Compound, Space group, Case, Theory, Result
NiP2S6, #5, -, r2SCAN+rVV10, field gradient Vzz (Ni) 2.91 ×10²¹ V/m²; field gradient's asymmetry (Ni) 0.08; quadrupole coupling size (Ni) 11.4 MHz; highest NQR line (Ni) 5.71 MHz; field gradient Vzz (P) -1.28 ×10²¹ V/m²; field gradient's asymmetry (P) 0.18
YRuCuSi2, #119, Mössbauer signal from 99Ru nuclei, r2SCAN, isomer shift against Ru metal (Ru) -0.30 mm/s; quadrupole coupling (Ru) -0.44 mm/s; field gradient Vzz (Ru) -5.72 ×10²¹ V/m²; field gradient's asymmetry (Ru) 0.00
Ca5Ga6O14, #36, -, r2SCAN, mean Bader charge (Ca) 1.61 e; mean Bader charge (Ga) 1.89 e; mean Bader charge (O) -1.39 e
HfTiCuZn, #216, -, r2SCAN, interband ε2 (3 eV) 15; interband ε2 (5 eV) 8.8